Cs2ZrCl6 in Fm-3m, neutral Zr vacancy, 36-atom cell, from the pure elements
functional: DFT-r2SCAN
energy of formation: 13.15 eV

intermetallic TiW(110) slab in Cmme, slab thickness = 5.1 Å
functional: DFT-PBEsol
workfunction: 3.94 eV

AsMg2PPt5 in P4mm
functional: LAK
heat of formation: -0.58 eV/atom

AsGa7P6 in Cm, selenium substitutional on phosphorus (SeP) (site 1 of 6), on 1 of 12 sublattice sites
functional: DFT-PBEsol
remark: doubtful: it relaxed to a cell whose proportions differ from the given one's by over 8%
ΔE_sub: 0.67 eV

ordered Sn0.25Ge0.6875Si0.0625 in P3m1
functional: OFR2
density of states N(E) averaged over approximately EF ± 0.4 eV: 0.145 states/eV per atom

intermetallic HfZrBi in I4mm, neutral missing bismuth atom (VBi), 27-atom simulation cell
functional: DFT-PBEsol
density of states N(E) averaged over approximately EF ± 0.4 eV: 0.848 states/eV per atom

AsCsS3 in Immm
functional: DFT-r2SCAN
bulk modulus K: 9 GPa

Ca3Mg5C16 in Fmmm
functional: PET-OMAD-S (machine-learned potential)
heat of formation: 0.36 eV/atom

Ga2AlN2As in Imm2, In substituting for Al, 1 in 5
functional: DFT-PBEsol
ΔE_sub: 1.58 eV

manganese rhenium cadmium germanide (MnRe5Cd2Ge4) in Cmmm
functional: HISS
remark: not the ground state
calculated energy band gap: 0.00 eV

YScRhPt in P4mm
functional: WC
calculated energy band gap: 0.00 eV

intermetallic TiPt12Sn3 in P4/mmm, neutral tin antisite on the platinum site (SnPt) (site 2 of 5), 32-atom simulation cell
functional: DFT-r2SCAN
density of states N(E) averaged over approximately EF ± 0.4 eV: 0.486 states/eV per atom

intermetallic Ti3Pd4In2(0001) slab in P-3m1, slab thickness = 8.5 Å
functional: DFT-PBEsol
workfunction: 3.71 eV

RhPO5 in C2/c
functional: PBEsol+DMFT
maximum dynamically screened moment of a d shell in the paramagnetic state: 0.433 μB
largest equal-time local magnetic moment of any d shell: 1.494 μB

MgO2 in Pa-3, Rh substituting for Mg, 1 in 8
functional: DFT-PBEsol
lattice parameter a: 4.853 Å
average nearest-neighbor distance at the 6-coordinate dopant site: 2.059 Å
volumetric strain based on volume per atom: 1.029 %

ditantalum silicide in I4/mcm, molybdenum substitutional on tantalum (MoTa), on 1 of 16 sublattice sites
functional: DFT-HSE06
ΔE_sub: 0.58 eV